{"compound": "Cu2OF2", "space_group": "C2/c, #15", "method": "r²SCAN", "D_calc [g/cm^3]": 5.42, "decomposition energy (negative if stable) [meV/atom]": -8, "cohesive energy E_c [eV per atom]": 3.89}
{"compound": "Li4RhH4", "space_group": "I4/m", "method": "linear response in r2SCAN", "electron-phonon mass enhancement parameter λ": 0.32}